PET-OMAD-S (machine-learned potential) predicts that Pt2YMg4 (space group P42/mnm) (remark: without LO-TO splitting) has a highest optical phonon frequency at Γ of 364 1/cm.

PET-OMAD-S+D3(BJ) (machine-learned potential) predicts that BiKSSe (space group R3m) (remark: without LO-TO splitting) has a highest optical phonon frequency at Γ of 235 1/cm.

MACE-MPA-0 (machine-learned potential) predicts that Ni2YLa2B2N3 (space group I4/mmm) (remark: without LO-TO splitting) has a highest optical phonon frequency at Γ of 908 1/cm.

DFT-PBEsol gives Al4CuNi4Pt (space group Amm2) (remark: without LO-TO splitting) a highest optical phonon frequency at Γ of 372 1/cm.

DFT-PBEsol gives Sn4NiCo (space group R-3m) (remark: without LO-TO splitting) a highest optical phonon frequency at Γ of 202 1/cm.

SevenNet-0 (machine-learned potential) predicts that Co3Pt2NiSi3 (space group P3m1) (remark: without LO-TO splitting) has a highest optical phonon frequency at Γ of 426 1/cm.

DFT-PBEsol gives CuScB (space group Cmcm) (remark: without LO-TO splitting) a highest optical phonon frequency at Γ of 820 1/cm.

MACE-MPA-0 (machine-learned potential) predicts that Ag8As (space group I4/mmm) (remark: without LO-TO splitting) has a highest optical phonon frequency at Γ of 129 1/cm.

MACE-MPA-0 (machine-learned potential) gives Zn2Pd3O8 (space group C2/m) (remark: without LO-TO splitting) a highest optical phonon frequency at Γ of 593 1/cm.

DFT-PBEsol predicts that GaNiTlF6 (space group P312) (remark: without LO-TO splitting) has a highest optical phonon frequency at Γ of 493 1/cm.

MACE-MPA-0+D3(BJ) (machine-learned potential) predicts that Zn3Cd2S4Se (space group Imm2) (remark: without LO-TO splitting) has a highest optical phonon frequency at Γ of 314 1/cm.

PET-MAD-S 1.6 (machine-learned potential) gives BiAuAs (space group P213) (remark: without LO-TO splitting) a highest optical phonon frequency at Γ of 175 1/cm.